Formula; Symmetry; System; observed; Theory; Result
CrO₃ (chromium trioxide); Ama2; -; optical gap = 2.0 eV; GW (G0W0@PBE); calculated electronic band gap 3.80 eV
VFeSb; F-43m; -; -; DFT (PBEsol); volume 15.7 Å^3/atom
ScN (scandium nitride); P6₃mc; on the lattice of InN; unstrained ScN (rock-salt, Fm-3m): smallest direct gap = 2.1 eV; RPBE; calculated min. direct gap 2.856 eV
Mo₃Fe₃Sn₂; Amm2; -1.2% uniaxial strain along [001]; -; DFT (PBE); magnetization M 0.90 Bohr magnetons per atom